Calculated properties

(0 1 0) intermetallic Au₃InAl surface [#11], 4.3 Å thick film; v2-sregTM; work function: 4.4 eV
Zn₄Mg₃S₂Se₅ [#160], neutral Sᵢ, 42-atom cell, chemical potentials of the pure elements; r2SCAN+D3(BJ)-ATM; formation energy: 1.2 eV
1T'-TaTe₂ [#12], Hf_Ta (site 1 of 2), 1 out of 9; rVV10; density of states within about 0.4 eV of the Fermi level: 0.459 states/eV per atom
Na2Li2CaBi2 [R-3m], (11-20) surface, 4.9 Å film; HSE12; calculated band gap: 1.0 eV
CdSbO2Cl [P21/m], (010) surface, 12.0 Å film; HSE06; surface energy: 0.4 J/m2
intermetallic Ca₂Pd [#157], Ag_Pd (site 2 of 2), 1 out of 9; HSE06; substitution energy: 1.1 eV
ZrO₂ (zirconium oxide), (110) slab, film thickness ~7 Å; mBEEF; electron affinity: 2.1 eV
intermetallic Sc₅CoNi₄ [#123]; MACE-MPA-0 (machine-learned potential); shear modulus (Hill average): 47.41 GPa; Young's modulus (Hill average): 124.6 GPa; elastic constant C11: 189.6 GPa; elastic constant C12: 71.02 GPa; elastic constant C13: 73.20 GPa; elastic constant C33: 188.6 GPa